DFT results

We ran HSE06 ΔSCF on r2SCAN+rVV10 geometries on a surface O atom (bonded to H and Hf, and to Ru of the adsorbate; accepting an H bond from O; 0.1 Å above the adsorbate-free surface's top heavy atom) beside intact adsorbed RuO4 on hydroxylated monoclinic HfO2(-111), with 2.3 terminal OH and 2.3 bridging OH per nm² (coverage 0.76 per nm²) (remark: its lab check passed, but had no case like this) and found that its O 1s core ionization energy (relative to the vacuum level of the surface with no adsorbate, calibrated using one experimental peak) is 536.65 eV and its O 1s binding energy shift relative to the substrate peak is 1.46 eV. We ran r2SCAN ΔSCF on r2SCAN+rVV10 geometries on a surface O atom (bonded to Si, and to Hf of the adsorbate; 0.3 Å below the adsorbate-free surface's top heavy atom) beside the adsorbed product of the step O-Hf(NEtMe)3* + N2H4 → O-Hf(NEtMe)2(NHNH2)* + HNEtMe (earlier: Hf(NEtMe)4 binds at O-H and loses NEtMe as HNEtMe) on (101) face of alpha-cristobalite SiO2 carrying 4.9 hydroxyls per square nanometre as single silanols (at a coverage of 0.61/nm²) (remark: its lab check passed, but had no case like this; the product may have lower forms) and found that its O 1s core ionization energy (relative to the vacuum level of the surface with no adsorbate, calibrated using one experimental peak) is 536.54 eV, its O 1s binding energy shift relative to the substrate peak is -1.43 eV, its O 1s BE shift from the substrate line (initial-state part only) is -0.76 eV and its O 1s XPS shift due to final-state effects, measured from the substrate's own peak is -0.67 eV. When a surface O atom (bonded to H and Al, and to Ga of the adsorbate; level with the adsorbate-free surface's top heavy atom) beside intact adsorbed GaCl3 on amorphous Al2O3 with 7.2 OH groups/nm² (at a coverage of 0.90/nm²) is calculated with HSE06 ΔSCF on r2SCAN+rVV10 geometries (remark: its lab check passed, but had no case like this; one small patch, and a learned potential made the glass; the surface is metastable, as it has a lower form; a bond of the surface opens), the O 1s core ionization energy (relative to the vacuum level of the surface with no adsorbate, calibrated using one experimental peak) is 538.06 eV and the O 1s binding energy shift relative to the substrate peak is 2.07 eV. We ran HSE06 ΔSCF on the mean line of the regular O atoms inside the amorphous SiO2 in a stack of Si(001)–SiO2 interface subjected to a biaxial compression of 1.5% (remark: one small model of the interface) and found that its B.E. of the O 1s photoelectron line w.r.t. Ev of Si, after calibration to one measured line is 532.43 eV. When an O atom (in Cl2HMoO2; bonded to Mo) of reacted MoO2Cl2 (turned into Cl2HMoO2 (with H from the slab, on Si)) on Si(110), with one H on each top Si atom (coverage 0.80 per nm²) is calculated with r2SCAN ΔSCF on r2SCAN+rVV10 geometries (remark: its lab check passed, but had no case like this; other products may be lower; less sure, as electrons probably drifted into a level that the hole pulls down), the O 1s core ionization energy (relative to the vacuum level of the surface with no adsorbate, calibrated using one experimental peak) is 535.86 eV.